Crystal & Symmetry & System & Method & Remark & Formation energy [eV] \\
\hline
Sb6SSe3Te5 & P1, triclinic & neutral interstitial Te, 30-site supercell, all Δμ = 0 relative to the elemental phases & r2SCAN+D3(BJ) & - & 1.5 \\
Rh4Zn2SnSi & P4/mmm, tetragonal & neutral C interstitial, 32-site supercell, all Δμ = 0 relative to the elemental phases & MACE-MPA-0 (machine-learned potential) & - & 2.6 \\
r-BN & R3m & neutral B interstitial, 64-atom cell, B-rich & r2SCAN meta-GGA & doubtful: it includes the strain energy of another functional's geometry & 6.2 \\
NbMo7 & R-3m, rhombohedral & neutral antisite Nb on the Mo sublattice (site 1 of 3), in the niobium-rich limit, using a cell of 32 atoms & PET-OMAD-S (machine-learned potential) & - & -0.2 \\
Ti8C5O3 & R-3m, rhombohedral & neutral vacancy on the O sublattice, 32-site supercell, all Δμ = 0 relative to the elemental phases & HSE06 hybrid DFT & doubtful: it includes the strain energy of another functional's geometry & 4.5 \\
Ru2Rh9Pt & P4/mmm, tetragonal & neutral vacancy on the Rh sublattice (site 3 of 4), 48-site supercell, all Δμ = 0 relative to the elemental phases & r2SCAN meta-GGA & - & 2.1 \\
RhAsP & P1, triclinic & neutral antisite Rh on the P sublattice (site 2 of 2), 36-site supercell, all Δμ = 0 relative to the elemental phases & PET-MAD-S 1.6 (machine-learned potential) & - & 2.5 \\
GaAlAsSb & P3m1, trigonal & neutral antisite Ga on the Sb sublattice (next to 4 Ga), 36-site supercell, all Δμ = 0 relative to the elemental phases & SOGGA & doubtful & 1.0 \\
Ga6Al2N5As3 & P1, triclinic & neutral H interstitial, 32-site supercell, all Δμ = 0 relative to the elemental phases & HSE06 hybrid DFT & doubtful: it includes the strain energy of another functional's geometry & 0.7 \\
Ca2PtAu & Amm2, orthorhombic & neutral antisite Ca on the Au sublattice, 24-site supercell, all Δμ = 0 relative to the elemental phases & DFT-LDA & doubtful: it includes the strain energy of another functional's geometry & 1.5 \\
Zn13Al2 & R-3m & neutral Al interstitial, 30-atom cell, Al-rich & PET-OMat-S (machine-learned potential) & - & 0.6 \\
RhPtAl2 & Cmmm, orthorhombic & neutral vacancy on the Pt sublattice, 32-site supercell, all Δμ = 0 relative to the elemental phases & r2SCAN meta-GGA & - & 1.7 \\
TaNbW2S8 & P3m1, trigonal & neutral vacancy on the W sublattice (site 1 of 2), 36-site supercell, all Δμ = 0 relative to the elemental phases & r2SCAN+rVV10 & - & 5.7 \\
InSn2Se4 & I-42d, tetragonal & neutral vacancy on the In sublattice, 28-site supercell, all Δμ = 0 relative to the elemental phases & r2SCAN meta-GGA & - & 2.1 \\
ScNi4Au & F-43m, cubic & neutral vacancy on the Au sublattice, 24-site supercell, all Δμ = 0 relative to the elemental phases & OFR2 & doubtful: it includes the strain energy of another functional's geometry & 2.2 \\
Mg9In2Al & P4/mmm & neutral Al interstitial, 48-atom cell, from the pure elements & HSE06 hybrid DFT & doubtful: it includes the strain energy of another functional's geometry & 1.5 \\
BaAgCuSb2 & P4/nmm, tetragonal & neutral vacancy on the Sb sublattice (4-fold site), 30-site supercell, all Δμ = 0 relative to the elemental phases & GGA-PBEsol & - & 1.1 \\
Ca2Pt3AlGe4 & P-4m2, tetragonal & neutral vacancy on the Pt sublattice (5-fold site), 30-site supercell, all Δμ = 0 relative to the elemental phases & r2SCAN meta-GGA & - & 1.9 \\
Ti3Mn8Al & P3m1, trigonal & neutral vacancy on the Ti sublattice (next to 1 Al, 12 Mn and 3 Ti), 36-site supercell, all Δμ = 0 relative to the elemental phases & optB88-vdW & doubtful: it includes the strain energy of another functional's geometry & 3.8 \\
Hf4ZrC5 & I4/mmm, tetragonal & neutral H interstitial, 50-site supercell, all Δμ = 0 relative to the elemental phases & PET-OMAD-S (machine-learned potential) & - & 0.4 \\
HfNb2VN4 & P3m1, trigonal & neutral interstitial N, 32-site supercell, all Δμ = 0 relative to the elemental phases & DFT-LDA & doubtful: it includes the strain energy of another functional's geometry & 3.5 \\
SrRh6SbAs3 & P-6m2 & neutral Sr interstitial, 33-atom cell, from the pure elements & SevenNet-l3i5 (machine-learned potential) & - & 4.6 \\
MgAl2GeN4 & Pm, monoclinic & neutral antisite Mg on the Ge sublattice, 32-site supercell, all Δμ = 0 relative to the elemental phases & r2SCAN meta-GGA & - & 2.2 \\
NbCo4Cu & F-43m, cubic & neutral antisite Co on the Nb sublattice, 24-site supercell, all Δμ = 0 relative to the elemental phases & r2SCAN+rVV10 & - & 1.4 \\